First-principles data

formula, symmetry, case, method, remark, result
Zr3CN, #148, "Sc-for-Zr substitution (Sc_Zr), 1/18 substitution", PBEsol, -, N(E) within ~0.4 eV of EF 0.608 states/eV per atom
InGaBAlP4, #6, -, PBEsol0, doubtful: it includes the strain energy of another functional's geometry, InGa2AlP4–InB2AlP4 mixing energy (Amm2 endmembers as reference) 23.26 meV/atom
HfZr3C3N, R3m, "neutral Hf-on-Zr antisite (site 1 of 3), 32-atom cell, from the pure elements", PET-OMat-S (machine-learned potential), -, energy of formation -0.16 eV
In5As4Sb, Cm, "neutral Sb interstitial, 30-atom cell, from the pure elements", WC, doubtful: it includes the strain energy of another functional's geometry, energy of formation 2.54 eV
ordered MoS0.5Se1.5, #31, "two-dimensional structure, 1 ML", r²SCAN+D3(BJ), -, calculated energy gap 1.62 eV
BaZnAsF(1 0 0), #129, t_film = 6.3 Å, LDA, -, calculated energy gap 0.58 eV
Hf2ZrSnO8, #6, -, HSE06@PBE, -, calculated energy gap 4.18 eV
hexagonal close-packed aluminum(11-20), -, t_film = 4.3 Å, PBE, -, average distance from each atom to its closest neighbor 2.737 Å; separation of the film's two opposite outermost atomic planes 2.775 Å; closest atom–atom distance 2.724 Å